Simulation summary

the reaction CCCCC* → CCCC* + C* on Ru(0001) / harmonic transition-state theory on r2SCAN+rVV10//rev-vdW-DF2 (remark: the same calculation in rev-vdW-DF2 missed its lab check on barriers) / log10 of the forward rate constant in s⁻¹ (200 °C) 2.2 / log10 of the forward rate constant in s⁻¹ (300 °C) 4.1 / log10 of the forward rate constant in s⁻¹ (400 °C) 5.4 / log10 of the backward rate constant in s⁻¹ (300 °C, per site at unit coverages) 1.2
H$_2$* dissociation to 2 H* on CH$_2$CHCH$_2$/Mo(110) at a coverage of 2.7 CH$_2$CHCH$_2$/nm², lateral cell area: 1.12 nm² / harmonic transition-state theory on RPBE//rev-vdW-DF2 / log10 of the forward rate constant in s⁻¹ (200 °C) 13.0 / log10 of the forward rate constant in s⁻¹ (300 °C) 13.1 / log10 of the forward rate constant in s⁻¹ (400 °C) 13.1 / log10 of the backward rate constant in s⁻¹ (300 °C, per site at unit coverages) 5.0 / log10 of the reaction probability per collision from the gas (300 °C, if the layer doesn't block it) -0.4
cyclo[CCHCHCHCHCH]* ⟶ cyclo[CCCHCHCHCH]* + H* on Al$_3$Ti(110) with Al termination / harmonic transition-state theory on optB88-vdW//rev-vdW-DF2 (remark: the same calculation in rev-vdW-DF2 missed its lab check on barriers) / log10 of the forward rate constant in s⁻¹ (200 °C) 4.9 / log10 of the forward rate constant in s⁻¹ (300 °C) 6.3 / log10 of the forward rate constant in s⁻¹ (400 °C) 7.2 / log10 of the backward rate constant in s⁻¹ (300 °C, per site at unit coverages) 7.7
reaction Ir(cod)* → Ir* + cod* on Ir(111), cod: 1,5-cyclooctadiene / harmonic transition-state theory on RPBE//rev-vdW-DF2 (remark: only an estimate, as no saddle converged) / log10 of the forward rate constant in s⁻¹ (200 °C) -11.8 / log10 of the forward rate constant in s⁻¹ (300 °C) -7.2 / log10 of the forward rate constant in s⁻¹ (400 °C) -4.1 / log10 of the backward rate constant in s⁻¹ (300 °C, per site at unit coverages) 12.6
the reaction SiHOC(CF3)(CHC(CF3)(O))* → hfac* + SiH* on Rh(111), hfac: hexafluoroacetylacetonate / harmonic transition-state theory on r2SCAN+rVV10//rev-vdW-DF2 (remark: the same calculation in rev-vdW-DF2 missed its lab check on barriers; the slab's lower magnetic state isn't used) / log10 of the forward rate constant in s⁻¹ (200 °C) 5.7 / log10 of the forward rate constant in s⁻¹ (300 °C) 7.0 / log10 of the forward rate constant in s⁻¹ (400 °C) 7.9 / log10 of the backward rate constant in s⁻¹ (300 °C, per site at unit coverages) 8.5
CH$_2$CH* → CH$_2$C* + H* on the Si-terminated C54-TiSi$_2$(111) surface / harmonic transition-state theory on optB88-vdW//rev-vdW-DF2 (remark: the same calculation in rev-vdW-DF2 missed its lab check on barriers) / log10 of the forward rate constant in s⁻¹ (200 °C) 1.8 / log10 of the forward rate constant in s⁻¹ (300 °C) 3.8 / log10 of the forward rate constant in s⁻¹ (400 °C) 5.2 / log10 of the backward rate constant in s⁻¹ (300 °C, per site at unit coverages) 5.5
the reaction Ta(CH3O)2N* + H* → Ta(CH3O)N* + CH3OH* on N-terminated ε-TaN(10-11) / harmonic transition-state theory on rev-vdW-DF2 (remark: this method missed its lab check on barriers; the saddle is only one stage's, and another may be higher; DFT didn't follow the whole path) / log10 of the forward rate constant in s⁻¹ (200 °C, per site at unit coverages) -11.6 / log10 of the forward rate constant in s⁻¹ (300 °C, per site at unit coverages) -7.1 / log10 of the forward rate constant in s⁻¹ (400 °C, per site at unit coverages) -4.0 / log10 of the backward rate constant in s⁻¹ (300 °C, per site at unit coverages) 9.3
bond scission of adsorbed CH$_2$OH that gives CH$_2$* and OH* on the Al-terminated (110) surface of Al$_3$Ta / harmonic transition-state theory on r2SCAN+rVV10//rev-vdW-DF2 (remark: the same calculation in rev-vdW-DF2 missed its lab check on barriers) / log10 of the forward rate constant in s⁻¹ (200 °C) 6.3 / log10 of the forward rate constant in s⁻¹ (300 °C) 7.7 / log10 of the forward rate constant in s⁻¹ (400 °C) 8.6 / log10 of the backward rate constant in s⁻¹ (300 °C, per site at unit coverages) -5.1
I loss from cyclo[CH(SiI$_2$)CHCHCHCH]* to the surface, giving cyclo[CH(SiI)CHCHCHCH]* + I*, on Co/Si-terminated CoSi(100) / harmonic transition-state theory on RPBE//rev-vdW-DF2 (remark: a bond is so stretched that an adsorbate may be little more than its pieces) / log10 of the forward rate constant in s⁻¹ (200 °C) 9.4 / log10 of the forward rate constant in s⁻¹ (300 °C) 9.9 / log10 of the forward rate constant in s⁻¹ (400 °C) 10.3
elementary step *Al(CH$_3$CH(CH$_2$)CH$_3$)Cl$_2$ → *Al(CH$_3$CH(CH$_2$)CH$_3$)Cl + *Cl on Al$_3$Sc(111) (Al/Sc-terminated) / harmonic transition-state theory on r2SCAN+rVV10//rev-vdW-DF2 (remark: the same calculation in rev-vdW-DF2 missed its lab check on barriers) / log10 of the forward rate constant in s⁻¹ (200 °C) 11.3 / log10 of the forward rate constant in s⁻¹ (300 °C) 11.5 / log10 of the forward rate constant in s⁻¹ (400 °C) 11.7 / log10 of the backward rate constant in s⁻¹ (300 °C, per site at unit coverages) 9.5 / log10 of the reaction probability per collision from the gas (300 °C) 0.0
Ta(N(CH$_3$)$_2$)3(ad) → Ta(N(CH$_3$)$_2$)2(ad) + N(CH$_3$)$_2$(ad) on TaSi$_2$(10$\bar{1}$2) (Si-terminated) / harmonic transition-state theory on rev-vdW-DF2 (remark: this method missed its lab check on barriers; the barrier may be too low, as DFT didn't follow the whole path) / log10 of the forward rate constant in s⁻¹ (200 °C) 8.7 / log10 of the forward rate constant in s⁻¹ (300 °C) 9.5 / log10 of the forward rate constant in s⁻¹ (400 °C) 10.1 / log10 of the backward rate constant in s⁻¹ (300 °C, per site at unit coverages) 6.1
BO* → B* + O* on Ni/Si-terminated NiSi(111) / harmonic transition-state theory on RPBE//rev-vdW-DF2 (remark: the barrier may be too low, as DFT didn't follow the whole path) / log10 of the forward rate constant in s⁻¹ (200 °C) -0.1 / log10 of the forward rate constant in s⁻¹ (300 °C) 2.3 / log10 of the forward rate constant in s⁻¹ (400 °C) 3.9 / log10 of the backward rate constant in s⁻¹ (300 °C, per site at unit coverages) 2.8
dissociation of adsorbed MoOCl$_3$ into MoOCl$_2$* and Cl* on Si-terminated Mo$_3$Si(110) / harmonic transition-state theory on optB88-vdW//rev-vdW-DF2 (remark: the same calculation in rev-vdW-DF2 missed its lab check on barriers) / log10 of the forward rate constant in s⁻¹ (200 °C) 11.8 / log10 of the forward rate constant in s⁻¹ (300 °C) 12.1 / log10 of the forward rate constant in s⁻¹ (400 °C) 12.2 / log10 of the backward rate constant in s⁻¹ (300 °C, per site at unit coverages) 9.6 / log10 of the reaction probability per collision from the gas (300 °C) 0.0
the reaction cyclo[CH2CH2CH2CH2CH2CH]* → cyclo[CH2CH2CH2CH2CHCH]* + H* on Al-terminated γ-TiAl(110) / harmonic transition-state theory on RPBE//rev-vdW-DF2 / log10 of the forward rate constant in s⁻¹ (200 °C) 0.7 / log10 of the forward rate constant in s⁻¹ (300 °C) 2.9 / log10 of the forward rate constant in s⁻¹ (400 °C) 4.4 / log10 of the backward rate constant in s⁻¹ (300 °C, per site at unit coverages) 1.2
dissociation of adsorbed SiH$_2$F into SiHF* and H* on Si-terminated CoSi$_2$(111) / harmonic transition-state theory on rev-vdW-DF2 (remark: this method missed its lab check on barriers) / log10 of the forward rate constant in s⁻¹ (200 °C) 11.0 / log10 of the forward rate constant in s⁻¹ (300 °C) 11.2 / log10 of the forward rate constant in s⁻¹ (400 °C) 11.4 / log10 of the backward rate constant in s⁻¹ (300 °C, per site at unit coverages) 8.1
surface reaction CHCCHCC(ads) → CCCHCC(ads) + H(ads) on ScSi(010) with mixed Sc/Si termination (c < a < b) / harmonic transition-state theory on r2SCAN+rVV10//rev-vdW-DF2 (remark: the same calculation in rev-vdW-DF2 missed its lab check on barriers) / log10 of the forward rate constant in s⁻¹ (200 °C) 3.8 / log10 of the forward rate constant in s⁻¹ (300 °C) 5.5 / log10 of the forward rate constant in s⁻¹ (400 °C) 6.6 / log10 of the backward rate constant in s⁻¹ (300 °C, per site at unit coverages) 5.2
the reaction Ni(tmeda)Cl2* + AlH2* → Ni(tmeda)Cl* + AlH2Cl* on Al/Ni-terminated NiAl(110), tmeda: tetramethylethylenediamine / harmonic transition-state theory on RPBE//rev-vdW-DF2 (remark: the saddle is only one stage's, and another may be higher; DFT didn't follow the whole path) / log10 of the forward rate constant in s⁻¹ (200 °C, per site at unit coverages) 10.5 / log10 of the forward rate constant in s⁻¹ (300 °C, per site at unit coverages) 10.8 / log10 of the forward rate constant in s⁻¹ (400 °C, per site at unit coverages) 11.0 / log10 of the backward rate constant in s⁻¹ (300 °C, per site at unit coverages) 0.9
reaction Mo(N(CH3)2)4* → Mo(N(CH3)2)3* + N(CH3)2* on Si-terminated hexagonal MoSi2(10-11) / harmonic transition-state theory on r2SCAN+rVV10//rev-vdW-DF2 (remark: the same calculation in rev-vdW-DF2 missed its lab check on barriers; the saddle has no imaginary mode on a rigid slab; further bonds break past the saddle) / log10 of the forward rate constant in s⁻¹ (200 °C) 12.1 / log10 of the forward rate constant in s⁻¹ (300 °C) 12.2 / log10 of the forward rate constant in s⁻¹ (400 °C) 12.4 / log10 of the backward rate constant in s⁻¹ (300 °C, per site at unit coverages) -4.3 / log10 of the reaction probability per collision from the gas (300 °C) 0.0
decomposition of surface-bound SiCl(CH$_3$)$_3$ to surface-bound Si(CH$_3$)$_3$ and chlorine adatom on Co(0001) / harmonic transition-state theory on optB88-vdW//rev-vdW-DF2 (remark: the same calculation in rev-vdW-DF2 missed its lab check on barriers) / log10 of the forward rate constant in s⁻¹ (200 °C) 4.7 / log10 of the forward rate constant in s⁻¹ (300 °C) 5.9 / log10 of the forward rate constant in s⁻¹ (400 °C) 6.8 / log10 of the backward rate constant in s⁻¹ (300 °C, per site at unit coverages) 0.1 / log10 of the reaction probability per collision from the gas (300 °C) -4.6
reaction Mo((CH3)3CN)2(N(CH3)2)N* → Mo((CH3)3CN)2(N(CH3)2)* + N* on Mo/N-terminated β-Mo2N(001) / harmonic transition-state theory on rev-vdW-DF2 (remark: this method missed its lab check on barriers; the program warned about an electronic state) / log10 of the forward rate constant in s⁻¹ (200 °C) 2.4 / log10 of the forward rate constant in s⁻¹ (300 °C) 4.3 / log10 of the forward rate constant in s⁻¹ (400 °C) 5.6 / log10 of the backward rate constant in s⁻¹ (300 °C, per site at unit coverages) 2.4
the reaction Al(iPr-amd)I* → Al(iPr-amd)* + I* on Al-terminated θ-CuAl2(001), iPr-amd: N,N'-diisopropylacetamidinate / harmonic transition-state theory on RPBE//rev-vdW-DF2 / log10 of the forward rate constant in s⁻¹ (200 °C) 7.8 / log10 of the forward rate constant in s⁻¹ (300 °C) 8.6 / log10 of the forward rate constant in s⁻¹ (400 °C) 9.2 / log10 of the backward rate constant in s⁻¹ (300 °C, per site at unit coverages) 10.3
elementary step cyclo[C(CH$_3$)CH$_2$CH$_2$CH$_2$CH$_2$]* → cyclo[C(CH$_3$)CH$_2$CH$_2$CH$_2$CH]* + H* on the Pt(111) surface / harmonic transition-state theory on r2SCAN+rVV10//rev-vdW-DF2 (remark: the same calculation in rev-vdW-DF2 missed its lab check on barriers) / log10 of the forward rate constant in s⁻¹ (200 °C) 8.8 / log10 of the forward rate constant in s⁻¹ (300 °C) 9.5 / log10 of the forward rate constant in s⁻¹ (400 °C) 10.0 / log10 of the backward rate constant in s⁻¹ (300 °C, per site at unit coverages) 3.8
the reaction CH3NH* → CH3N* + H* on Al/Ir-terminated IrAl(110) / harmonic transition-state theory on optB88-vdW//rev-vdW-DF2 (remark: the same calculation in rev-vdW-DF2 missed its lab check on barriers) / log10 of the forward rate constant in s⁻¹ (200 °C) 5.8 / log10 of the forward rate constant in s⁻¹ (300 °C) 7.2 / log10 of the forward rate constant in s⁻¹ (400 °C) 8.2 / log10 of the backward rate constant in s⁻¹ (300 °C, per site at unit coverages) 3.0